Simulation summary

DFT-PBEsol predicts that Mn2U in Cmcm (remark: without LO-TO splitting) has a highest-frequency Γ mode without LO–TO splitting of 381 1/cm.
DFT-PBEsol gives caesium hexafluorosilicate (Cs2SiF6) in Fm-3m a formation enthalpy of -3.21 eV atom⁻¹. Experiment gives it a formation enthalpy of -3.226 eV/atom (298 K).
DFT-PBEsol predicts that UCoP2 in P4/nmm (+2% uniaxial strain along [001]) has a net magnetization of 0.46 Bohr magnetons per atom.
PET-OMAD-S (machine-learned potential) predicts that Nb5BaO8 in P4/m ((001) biaxial strain, ε = +1.5%) has an E_strained − E_unstrained of 6.135 meV atom⁻¹ and a direction-averaged in-plane stress σip (positive for tension) of 4.998 GPa.
HSE06+D3(BJ) gives SnHfSe2Te2 in P3m1 (remark: doubtful: it includes the strain energy of another functional's geometry) a formation enthalpy of -0.73 eV atom⁻¹.
SevenNet-0 (machine-learned potential) gives SrMnSi in P4/nmm a formation enthalpy of -0.31 eV atom⁻¹.
rev-vdW-DF2 predicts that GeSb2SeTe3 in Pm has an atomic volume of 29.9 A^3/atom.
SOGGA gives ZnMnCa2O2SeS in P3m1 a calculated bandgap of 0.40 eV.
HSEsol+SOC gives TaZrBa2O6 in Fm-3m a density of states N(E) averaged over approximately EF ± 0.2 eV of 0.172 states/eV per atom.
HSE06+D3 gives ordered AlSe0.5S0.5 in Cm an atomic volume of 25.5 A^3/atom.
DFT-r2SCAN gives CrLiRb2I6 in P-3m1 an atomic volume of 39.2 A^3/atom.
DFT-r2SCAN predicts that Al3BNP3 in Cm has a calculated bandgap of 0.58 eV.